With RPBE//r2SCAN+rVV10, we obtain for the etch step (*Ge)2(*GeI)GeI → the surface without it + GeI2(g) (GeI2 leaving, with its neighbour's I; once the site has reacted with 1 I2) on clean Ge(100) p(2×2) with asymmetric dimers (1.28 nm² cell) (remark: r2SCAN+rVV10 missed its lab check on barriers; for the first to leave a perfect terrace; its electronic state is in doubt; the products lie above the transition state; the saddle covers only part of the step) a largest cumulative energy rise from any state to a later one on the reaction and desorption pathway of 2.57 eV. Calculations on the reaction N-H* + Mg(EtCp)2 → N-Mg(EtCp)* + EtCpH (first ligand exchange) on (0001) face of β-Si3N4 bearing 6.0 NH2 and 6.0 NH per 100 Å² (1.50 nm² cell) with RPBE//r2SCAN+rVV10 (remark: r2SCAN+rVV10 missed its lab check on barriers; includes a rearrangement after desorption) yield an overall barrier E_b (biggest climb from any state to a downstream state, up to and including desorption) of 2.17 eV. With HSE06-D3(BJ)//r2SCAN+rVV10, we obtain for the reaction O-H* + Ga(NMe2)3 → O-Ga(NMe2)2* + HNMe2 (first ligand exchange) on hydroxylated rutile SnO2(110) with 4.7 terminal OH and 4.7 bridging OH per nm² (1.29 nm² cell) (remark: r2SCAN+rVV10 missed its lab check on barriers; no saddle was found; sensitive to the slab's thickness; the barrier from the intact adsorbed state is unknown; the path ends above the lowest product, and the step's own rise may be far lower) a max(E_j − E_i) over all states i and later states j of the reaction path, including the desorbed state of 1.73 eV. Calculations on N out-diffusion at the Ru(10-10) surface (the most weakly bound atom of an adsorbed layer of 4.3 N atoms/nm² (3 per cell), with the others left on the surface, from its most stable site up to 2.15 Å deep to that on the surface) with RPBE on rescaled rev-vdW-DF2 geometries (remark: not checked against measurements) yield a ZPE-uncorrected overall barrier of 0.00 eV. Calculations on outward diffusion of B at the Si/Ti-terminated C54-TiSi2(131) surface (axes a < b < c, 1.4 B atoms/nm², from its most stable site 2.15 to 4.3 Å deep to that up to 2.15 Å deep) with RPBE on rescaled rev-vdW-DF2 geometries (remark: not checked against measurements; the saddle leads to a state with a displaced host atom) yield a ZPE-uncorrected overall barrier of 0.57 eV. Calculations on P out-diffusion at the Rh(100) surface (1.7 P atoms/nm², from its most stable site 2.15 to 4.3 Å deep to that on the surface) with RPBE on rescaled rev-vdW-DF2 geometries (remark: not checked against measurements; a host atom moved far off its site; the saddle leads to a state with a displaced host atom) yield a ZPE-uncorrected overall barrier of 0.33 eV. With RPBE on rescaled rev-vdW-DF2 geometries, we obtain for inward migration of H at the N-terminated (10-11) surface of ε-TaN (1.2 H atoms/nm², from its most stable site on the surface to that up to 2.15 Å deep) (remark: not checked against measurements) a ZPE-uncorrected overall barrier of 1.37 eV. With rev-vdW-DF2//r2SCAN+rVV10, we obtain for the ligand transfer F* + Al(C2H5)3 → C2H5* + AlF(C2H5)2, which hands C2H5 to a top Si atom (originally bonded to 3 O and 1 F) on amorphous-phase SiO2, θ(F) = 4.1 nm⁻² (1.45 nm² cell) (remark: r2SCAN+rVV10 missed its lab check on barriers; a higher saddle may lie on the way; a more strongly bound state lies off this path; one patch of a glass that a learned potential made; the surface is metastable, as it has a lower form) a largest cumulative energy rise from any state to a later one on the reaction and desorption pathway of 0.86 eV. Calculations on the etch step *OH + *OH → *O + H2O(g) (H2O forming from OH and a neighbouring OH; once the site has reacted with 2 HF) on bare monoclinic HfO2(-111) (1.31 nm² cell) with ωB97M-V//r2SCAN+rVV10 (remark: not checked against measurements; a better way to the gas may need less; a higher saddle may lie on the way; other bonds change too; the initial surface may have a lower form; the reference surface relaxed to a lower form; the saddle covers only a later part of the step) yield a largest cumulative energy rise from any state to a later one on the reaction and desorption pathway of 3.20 eV. With r2SCAN+rVV10 on rescaled rev-vdW-DF2 geometries, we obtain for H ingress at the Si-terminated (110) face of Mo3Si (the most weakly bound atom of an adsorbed layer of 10.3 H atoms/nm² (7 per cell), with the others left on the surface, from its most stable site on the surface to that up to 2.15 Å deep) (remark: not checked against measurements; a lower route may have been missed) a ZPE-uncorrected overall barrier of 1.11 eV. With rev-vdW-DF2, we obtain for near-surface diffusion of atomic S into the Mo(111) slab (1.9 S atoms/nm², from its most stable site on the surface to that 2.15 to 4.3 Å deep) (remark: not checked against measurements; the saddle leads to a state with a displaced host atom) a ZPE-uncorrected overall barrier of 6.61 eV, a ΔZPE‡ of 0.01 eV and a prefactor of the rate constant at 300 °C of 1.9e+12 s⁻¹. With rev-vdW-DF2, we obtain for H out-diffusion at the Ti(0001) surface (1.9 H atoms/nm², from its most stable site up to 2.15 Å deep to that on the surface) (remark: this method missed its lab check; magnetic, but relaxed without spin) a ZPE-uncorrected overall barrier of 0.36 eV, a ΔZPE‡ of -0.01 eV and a prefactor of the rate constant at 300 °C of 1e+13 s⁻¹. With HSE06-D3(BJ)//r2SCAN+rVV10, we obtain for the ligand transfer F* + SiHCl(CH3)2 → H* + SiFCl(CH3)2, which hands H to a top Ga atom (originally bonded to 3 F and 2 O) on β-Ga2O3(010) slab with a fluorinated surface holding 11.6 F per nm² (1.37 nm² cell) (remark: r2SCAN+rVV10 missed its lab check on barriers; a more strongly bound state lies off this path; the surface is metastable, as it has a lower form) a largest cumulative energy rise from any state to a later one on the reaction and desorption pathway of 0.93 eV. Calculations on the ligand transfer F* + TiCl4 → Cl* + TiFCl3, which hands Cl to a top Ga atom (originally bonded to 5 F) on amorphous GaF3 (a-GaF3) (1.39 nm² cell) with ωB97M-V//r2SCAN+rVV10 (remark: r2SCAN+rVV10 missed its lab check on barriers; a higher saddle may lie on the way; a ligand has nearly transferred in the adsorbed state; a lower path may exist; a more strongly bound state lies off this path; one site of one small amorphous model; the barrier may be largely the molecule's release from another site; the saddle may be that of another motion) yield a largest cumulative energy rise from any state to a later one on the reaction and desorption pathway of 0.75 eV. Calculations on near-surface diffusion of atomic F into the Nb(110) slab (1.6 F atoms/nm², from its most stable site up to 2.15 Å deep to that 2.15 to 4.3 Å deep) with RPBE on rescaled rev-vdW-DF2 geometries (remark: not checked against measurements; a lower minimum on the outer side makes the barrier from there higher) yield a ZPE-uncorrected overall barrier of 0.01 eV. Calculations on the reaction GeCl3* + H* → GeCl2* + HCl(g) (elimination from an adsorbed fragment; the group's Cl leaves with the other site's H) at the two atoms of one dimer (Si-GeCl3 and Si-H) on otherwise H-terminated Si(001)-(2×1) (2.36 nm² cell) with rev-vdW-DF2//r2SCAN+rVV10 (remark: not checked against measurements; the path ends above the lowest product, and the step's own rise may be far lower; the path's product lies well above the lowest; the saddle may be that of another motion) yield an overall barrier E_b (biggest climb from any state to a downstream state, up to and including desorption) of 2.75 eV. Calculations on near-surface diffusion of atomic S into the W(100) slab (1.2 S atoms/nm², from its most stable site on the surface to that 2.15 to 4.3 Å deep) with rev-vdW-DF2 (remark: not checked against measurements; the saddle leads to a state with a displaced host atom) yield a ZPE-uncorrected overall barrier of 6.37 eV, a ΔZPE‡ of 0.01 eV and a prefactor of the rate constant at 300 °C of 2.5e+12 s⁻¹. With RPBE on rescaled rev-vdW-DF2 geometries, we obtain for diffusion of subsurface H toward the Al-terminated Al3Ti(110) surface (the most weakly bound atom of an adsorbed layer of 10.0 H atoms/nm² (7 per cell), with the others left on the surface, from its most stable site up to 2.15 Å deep to that on the surface) (remark: not checked against measurements) a ZPE-uncorrected overall barrier of 0.14 eV. Calculations on the ligand transfer F* + Al(C2H5)3 → C2H5* + AlF(C2H5)2, which hands C2H5 to a top Zn atom (originally bonded to 4 F and 1 O) on fluorinated ZnO(10-10) in the wurtzite structure, 11.9×10¹⁴ F/cm² (1.34 nm² cell) with rev-vdW-DF2//r2SCAN+rVV10 (remark: r2SCAN+rVV10 missed its lab check on barriers; a higher saddle may lie on the way; a lower path may exist; a more strongly bound state lies off this path; its electronic state is in doubt; the surface is metastable, as it has a lower form) yield a largest cumulative energy rise from any state to a later one on the reaction and desorption pathway of 1.46 eV. With HSE06-D3(BJ)//r2SCAN+rVV10, we obtain for the ligand transfer F* + SiCl3(CH3) → Cl* + SiFCl2(CH3), which hands Cl to a top Zn atom (originally bonded to 5 F) on ZnF2(110) slab (1.65 nm² cell) (remark: r2SCAN+rVV10 missed its lab check on barriers; a more strongly bound state lies off this path) a largest cumulative energy rise from any state to a later one on the reaction and desorption pathway of 0.78 eV. With RPBE on rescaled rev-vdW-DF2 geometries, we obtain for inward diffusion of F at the Ru/Si-terminated CsCl-type RuSi(110) surface (1.4 F atoms/nm², from its most stable site on the surface to that up to 2.15 Å deep) (remark: not checked against measurements; the shallow and deep sites lie at nearly one depth; the saddle leads to a state with a displaced host atom) a ZPE-uncorrected overall barrier of 5.37 eV. Calculations on N migration toward the Co/Si-terminated (100) face of CoSi from just beneath it (1.3 N atoms/nm², from its most stable site 2.15 to 4.3 Å deep to that up to 2.15 Å deep) with rev-vdW-DF2 (remark: not checked against measurements; a lower route may have been missed) yield a ZPE-uncorrected overall barrier of 0.97 eV, a ΔZPE‡ of -0.04 eV and a prefactor of the rate constant at 300 °C of 9.5e+12 s⁻¹. Calculations on F migration toward the interior of IrAl at its Al/Ir-terminated (110) facet (the most weakly bound atom of an adsorbed layer of 5.9 F atoms/nm² (3 per cell), with the others left on the surface, from its most stable site on the surface to that up to 2.15 Å deep) with RPBE on rescaled rev-vdW-DF2 geometries (remark: not checked against measurements; a whole plane shifted sideways, so it may depend on the slab's size; the saddle leads to a state with another adatom moved) yield a ZPE-uncorrected overall barrier of 5.25 eV. With HSE06-D3(BJ)//r2SCAN+rVV10, we obtain for the etch step *Ti + *OH + HF(g) → *Ti-F + H2O(g) (HF turning OH into H2O; once the site has reacted with 1 HF) on clean rutile TiO2(110) surface (1.15 nm² cell) (remark: not checked against measurements; a better way to the gas may need less; no saddle was found; sensitive to the slab's thickness) a largest cumulative energy rise from any state to a later one on the reaction and desorption pathway of 1.64 eV. With ωB97M-V//r2SCAN+rVV10, we obtain for the ligand transfer F* + AlCl(CH3)2 → Cl* + AlF(CH3)2, which hands Cl to a top In atom (originally bonded to 6 F; already with 1 Cl in place of as many F) on InF3(01-12) slab (1.17 nm² cell) (remark: r2SCAN+rVV10 missed its lab check on barriers; a barrierless path may exist; a higher saddle may lie on the way; a lower path may exist; a more strongly bound state lies off this path; other bonds change too; the barrier may be largely the molecule's release from another site) a largest cumulative energy rise from any state to a later one on the reaction and desorption pathway of 2.24 eV. With r2SCAN+rVV10 on rescaled rev-vdW-DF2 geometries, we obtain for outward diffusion of H at the ferromagnetic Ni(111) surface (the most weakly bound atom of an adsorbed layer of 10.5 H atoms/nm² (5 per cell), with the others left on the surface, from its most stable site 2.15 to 4.3 Å deep to that up to 2.15 Å deep) (remark: not checked against measurements) a ZPE-uncorrected overall barrier of 0.46 eV. Calculations on outward diffusion of S at the Pd(111) surface (1.7 S atoms/nm², from its most stable site up to 2.15 Å deep to that on the surface) with r2SCAN+rVV10 on rescaled rev-vdW-DF2 geometries (remark: not checked against measurements; a host atom moved far off its site) yield a ZPE-uncorrected overall barrier of 0.43 eV. Calculations on the ligand transfer F* + In(CH3)3 → CH3* + InF(CH3)2, which hands CH3 to a top Hf atom (originally bonded to 6 F) on HfF4(100) (1.52 nm² cell) with HSE06-D3(BJ)//r2SCAN+rVV10 (remark: r2SCAN+rVV10 missed its lab check on barriers; a more strongly bound state lies off this path) yield a largest cumulative energy rise from any state to a later one on the reaction and desorption pathway of 1.91 eV. With HSE06-D3(BJ)//r2SCAN+rVV10, we obtain for the ligand transfer F* + SiBr4 → Br* + SiFBr3, which hands Br to a top Al atom (originally bonded to 4 F and 2 O) on amorphous AlOF (a-AlOF) (1.39 nm² cell) (remark: r2SCAN+rVV10 missed its lab check on barriers; a lower path may exist; includes a rearrangement after desorption; one site of one small amorphous model; the barrier may be largely the molecule's release from another site; the starting site has a lower form) a largest cumulative energy rise from any state to a later one on the reaction and desorption pathway of 1.42 eV. Calculations on H migration toward the interior of RuAl at its Al/Ru-terminated (110) facet (1.3 H atoms/nm², from its most stable site on the surface to that up to 2.15 Å deep) with rev-vdW-DF2 (remark: not checked against measurements) yield a ZPE-uncorrected overall barrier of 1.01 eV, a ΔZPE‡ of -0.03 eV and a prefactor of the rate constant at 300 °C of 8.4e+12 s⁻¹. Calculations on the ligand transfer F* + SiCl2(CH3)2 → Cl* + SiFCl(CH3)2, which hands Cl to a top Al atom (originally bonded to 2 O and 2 F) on fluorinated α-Al2O3(0001), with 10.2 F per nm² (1.37 nm² cell) with RPBE//r2SCAN+rVV10 (remark: r2SCAN+rVV10 missed its lab check on barriers; a more strongly bound state lies off this path; the starting site has a lower form) yield a largest cumulative energy rise from any state to a later one on the reaction and desorption pathway of 0.81 eV. With rev-vdW-DF2, we obtain for P ingress at the Si-terminated (021) face of ZrSi2 (axes c < a < b, 1.6 P atoms/nm², from its most stable site on the surface to that up to 2.58 Å deep) (remark: not checked against measurements; the saddle leads to a state with a displaced host atom) a ZPE-uncorrected overall barrier of 3.91 eV.